{"compound": "substitutional nitrogen (N_O) near the interface in an amorphous HfO2-on-InGa3Zn2O8 stack, both layers amorphous", "system": "2.3 angstroms inside the InGa3Zn2O8 (amorphous) from interface 1", "method": "HSE06 hybrid DFT", "remark": "one site in one model; shallow levels aren't counted; includes a wider rearrangement of the stack; a more oxidized form may be more stable; its depth differs with its charge", "equilibrium charge state for E_F = E_VBM of a-InGa3Zn2O8 [e]": 5, "stable charge state at the CBM of amorphous InGa3Zn2O8 [e]": -1}